Computed values

Calculations on HfPI in P3m1 with PBE+D3(BJ) (remark: doubtful) yield a mean electron effective mass of 0.52 m_e.

Calculations on BiSc₃O₆ in R3 with PBEsol yield a mean electron effective mass of 1.33 m_e.